When tetragonal CrPd6Ag (P4/mmm) is calculated with r2SCAN, the average net Bader charge per Cr atom is 1.06 e, the average net Bader charge per Pd atom is -0.20 e and the average net Bader charge per Ag atom is 0.14 e.